Simulation summary

Hg2CdSe2S (space group Cmc21, #36) / HSE06 / calculated band gap 0.62 eV
Pb2Al2Si2O9 (space group Pbcn, #60) / HSE06 / calculated band gap 3.87 eV
SbPoCl (space group P3m1, #156) / HSE06 / calculated band gap 0.90 eV
C12H17Cl2NO4 (space group P-1, #2) / HSE06 / calculated band gap 2.14 eV
Cs2Ho2PuS6 (space group C2/m, #12) / HSE06 (remark: 4f levels left out) / calculated band gap 2.15 eV
K2Cd(N3)4 (space group C2/m, #12) / HSE06 / calculated band gap 4.14 eV
RuSiON5H12F7 (space group Pc, #7) / HSE06 / calculated band gap 4.65 eV
Ca2PdAl6 (space group P-3m1, #164) / r²SCAN / calculated band gap 0.00 eV
Y5BS4 (space group I4/m, #87) / r²SCAN / calculated band gap 0.00 eV
Cu2ZnTeO6 (space group C2/c, #15) / r²SCAN / calculated band gap 1.46 eV
AuAl5Te8 (space group P-42m, #111) / HSE06 / calculated band gap 1.52 eV
Cs4LiPu3O12 (space group I4/m, #87) / r2SCAN+U / calculated band gap 1.26 eV